DFT results

| Crystal | Symmetry | Functional | Remark | Result |
|---|---|---|---|---|
| Ag2HfTe3 | C2/m | r²SCAN+rVV10 | - | 5p-projected electron count per Te site in the occupied bands 4.5; barycentre of the filled part of the Te 5p band referenced to the valence band edge Ev -2.78 eV |
| C12H7LaN2O7 | Cc | hybrid DFT (HSE06) | - | calculated Eg 3.07 eV |
| TbMn2 | Cmcm | DFT (r2SCAN) | metallic, and in good metals electrons carry most of the heat | bulk/shear modulus ratio 1.34; longitudinal wave velocity 3.76 km/s; transverse wave speed cT 2.30 km/s; mean sound speed 2.54 km/s; Debye characteristic temperature 280 K; minimum phonon thermal conductivity 0.64 W m⁻¹ K⁻¹ |
| Sc3Ir2Pt | P4/mmm | DFT (r2SCAN) | - | density of electronic states at εF 0.36 per eV per atom |